Calculations on the aqueous reaction in which the HO2⁻ anion oxidizes the germanium–silicon bond of the SiGe model cluster GeH2(OH)-SiH3 (3 further explicit waters, etchant at 1 mol/L, multistep oxidation) with DLPNO-CCSD(T)/CBS//B3LYP-D4 plus ωB97M-V/SMD solvation (remark: this method missed its lab check) yield a Gibbs energy of the reactant complex relative to the separated reactants (25 °C) of 12.8 kJ/mol, a Gibbs energy of the first transition state relative to the separated reactants (Si-O forms and H transfer, 25 °C) of 36.3 kJ/mol, a Gibbs energy of the intermediate relative to the separated reactants (with the bond whole, 25 °C) of 12.1 kJ/mol, a Gibbs energy of the second transition state relative to the separated reactants (Ge-O forms, Ge-Si breaks and O-O breaks, 25 °C) of 25.8 kJ/mol and a Gibbs energy of the product complex relative to the separated reactants (25 °C) of -459.7 kJ/mol.

Calculations on the gas-phase dissociative ionization e⁻ + InH2(NEt2) → InH2⁺ + NEt2 + 2 e⁻ with ωB97M-V//ωB97X-D3(BJ) (remark: not checked against measurements) yield a thermochemical threshold energy at 0 K of 9.31 eV.